First-principles data

| Compound | Symmetry | Theory | Formation enthalpy [eV per atom] | experiment |
|---|---|---|---|---|
| KNi3Bi5 | P6mm | r2SCAN | -0.09 | - |
| rock-salt ZrC | Fm-3m, cubic | r2SCAN | -1.00 | formation enthalpy = -47 kcal/mol (single crystal, 298.15 K) |
| TaI3F6 | P1, triclinic | r²SCAN+D4 | -2.28 | - |
| BiCdO3 (bismuth cadmium oxide) | R3, rhombohedral | vdW-DF3-opt2 | -1.18 | - |
| Zr5Ti9S28 (zirconium titanium sulfide) | P2/m, monoclinic | r²SCAN+rVV10 | -1.60 | - |
| Ca-Mg-In compound CaMgIn6 | Fm-3m, cubic | PBEsol | -0.21 | - |
| Mg-Cu-In compound MgCuIn | Pnma, orthorhombic | LDA | -0.11 | - |
| Pr4O4Se3 | Amm2, orthorhombic | r2SCAN | -2.99 | - |
| Rb4HfBi2S (rubidium hafnium bismuth sulfide) | Pm, monoclinic | r²SCAN+rVV10 | -0.66 | - |
| MgAl2Si2 (magnesium aluminum silicide) | P-3m1, trigonal | r2SCAN | -0.02 | - |
| Mg-Ir-Ga compound MgIrGa2 | P4_2/mnm, tetragonal | PBE | -0.43 | - |
| GeNbTe | Immm, orthorhombic | r2SCAN | -0.40 | - |
| YScSe2 (yttrium scandium selenide) | R3m, rhombohedral | r2SCAN | -1.91 | - |
| LiCaAs | Pnma | r2SCAN | -1.23 | - |
| Li-Mg-Pt-Zn compound Li2MgPt4Zn | I4_1/amd, tetragonal | r2SCAN | -0.69 | - |
| Mo3Tc | Cmcm | r2SCAN | 0.03 | - |
| LiYGe | Pnma | r2SCAN | -0.81 | - |
| NaCa4Be5Si5 | P-6m2 | PBEsol | -0.24 | - |
| Ca2La3Ge3 (calcium lanthanum germanide) | P6_3/mcm, hexagonal | r²SCAN+rVV10 | -0.84 | - |
| CaOs2Si2 (calcium osmium silicide) | I4/mmm, tetragonal | PBE | -0.51 | - |
| Ti-Mo-Fe compound Ti2MoFe | Fm-3m, cubic | r2SCAN | -0.07 | - |
| BaFe2N2 | Ibam | PBEsol | -0.47 | - |
| AlSF | P-6m2, hexagonal | PBE | -1.94 | - |
| Ti-Ni-Cu compound TiNiCu | I4mm, tetragonal | r²SCAN+rVV10 | -0.31 | - |